Calculated properties

crystal  system  theory  remark  result
Si-site Sb at the commensurate MoSi2(110)/TaN(0001) heterointerface, with tetragonal MoSi2 and Ta-terminated TaN of WC type  one solute atom per 0.71 nm², matched at 4:9 surface cells, rotated by 0.1°, TaN strained by 2.8% and 2.5%  PBEsol  not checked against measurements; an idealized interface, with no sites tried inside the TaN  E_seg at the most stable segregation site, relative to a substitutional site in bulk MoSi2 (negative if bound) -0.27 eV
substitutional Ru on a Mo site at the tetragonal MoSi2(110)/β-Si3N4(0001) coincidence interface  substituting for Mo 1.1 Å from the interface plane, one solute atom per 0.53 nm², matched at 3:1 surface cells, rotated by 29.9°, Si3N4 strained by 3.1% and 2.8%  r²SCAN  not checked against measurements; an idealized interface, with no sites tried inside the Si3N4  solute binding energy relative to a substitutional site in bulk MoSi2, negative if bound -2.11 eV
P substituting for Mo at the coincidence interface of tetragonal MoSi2(110) with bilayer graphene  one solute atom per 0.71 nm², matched at 4:13 surface cells, rotated by 13.9°, graphene strained by 2.1% and 1.8%  r2SCAN+rVV10  not checked against measurements; an idealized interface, with no sites tried inside the graphene  E_seg at the most stable segregation site, relative to a substitutional site in bulk MoSi2 (negative if bound) -4.29 eV
Ru_Mo at the (112)[1-10] symmetric tilt grain boundary in C11b MoSi2  substituting on the most compressed Mo site, one solute atom per 0.82 nm²  r²SCAN  not checked against measurements  solute binding energy relative to a substitutional site in bulk MoSi2, negative if bound -0.33 eV